* RhAsS (P213), (001) surface, 5.8 Å film: PET-OMat-S (machine-learned potential) surface energy γ 0.97 J m⁻²
* scandium monoxide (ScO) (#166), (11-20) slab, 13.1 Å film: MACE-MPA-0 (machine-learned potential) surface energy γ 0.72 J m⁻²
* (110)-oriented FeCo4Al3 surface (#123), 6.0 Å film: r2SCAN (remark: doubtful) surface energy γ 2.41 J m⁻²
* (100)-oriented InAu5Sb2 surface (#11), 9.7 Å film: r2SCAN surface energy γ 0.33 J m⁻²
* (101)-oriented D1a MoNi4 surface, 8.9 Å film: r2SCAN surface energy γ 3.00 J m⁻²
* (101)-oriented CaZn4Al2 surface (#139), 12.3 Å film: MACE-MPA-0 (machine-learned potential) surface energy γ 0.74 J m⁻²
* (100)-oriented NaBH3 surface (#2), 14.3 Å film: r2SCAN+D3(BJ) (remark: doubtful: a missing or small moment may come from starting with too little spin, or none) surface energy γ 1.38 J m⁻²
* (100)-oriented Sr2CuFeO3S surface (#129), 5.8 Å film: r2SCAN surface energy γ 0.94 J m⁻²